## Nb$_2$Se$_3$ in P-1, neutral Se-site vacancy (V$_{\mathrm{Se}}$) (3-fold site), periodic cell with 30 atoms
PBE results
mean density of states in a window of roughly ±0.4 eV centred on E$_F$: 0.513 states/eV per atom

## ScHf5 in P-62m, (10-10) surface, 4.8 Å film
r2SCAN results
WF: 3.39 eV

## MgZnO$_2$ in C2/m, N at the O position (N$_{\mathrm{O}}$) (next to 3 Mg and 3 Zn), substituted fraction x = 1/16
LDA results
cell spin magnetic moment: 1 μB
largest on-site spin moment: 0.444 μB

## HfTe$_2$ in P-3m1, neutral Te on the Hf site (Te$_{\mathrm{Hf}}$), periodic cell with 27 atoms
PBE+D3(BJ) results
mean density of states in a window of roughly ±0.4 eV centred on E$_F$: 0.272 states/eV per atom